formula	symmetry	method	result
tetragonal Zr$_{2}$InMg	P4/mmm, #123	PET-OMAD-S (machine-learned potential)	lowest optical phonon at the zone centre (negative if imaginary) 110.8 cm⁻¹
orthorhombic Ag$_{4}$Zn$_{2}$InGa	Cmmm, #65	PET-MAD-S 1.6 (machine-learned potential)	transverse speed of sound in a polycrystal 1.162 km/s; elastic Debye temperature 152.4 K
tetragonal PdAgZn	I4mm, #107	DFT-LDA	volume 14.2 Å³ per atom
LaPtGe2Si	I4mm	r2SCAN+rVV10	density of states within about 0.2 eV of the Fermi level 0.249 states/eV per atom; Drude plasma energy (mean over directions) 4.797 eV; Drude plasma energy (in the basal plane) 5.449 eV; Drude plasma energy (along c) 3.104 eV; resistivity times mean free path, ρλ (mean over directions) 18.43 10⁻¹⁶ Ω m²; resistivity times mean free path, ρλ (in the basal plane) 14.51 10⁻¹⁶ Ω m²
trigonal SrMgO$_{2}$	P3$_{1}$21, #152	rigid-ion Morse (force field)	shear modulus (Hill average) 21.07 GPa; Young's modulus (Hill average) 58.00 GPa; elastic constant C11 118.2 GPa; elastic constant C12 79.53 GPa; elastic constant C13 56.88 GPa; elastic constant C33 95.11 GPa
PbSi3	P-4m2	DFT (r2SCAN)	density of states within about 0.2 eV of the Fermi level 0.042 states/eV per atom
cubic Mg$_{2}$PtAg	Fm-3m, #225	DFT (PBEsol)	volume 16.4 Å³ per atom
LiBa2RuO6	Fm-3m	DFT (PBEsol)	resistivity at 300 K 48.3 μΩ cm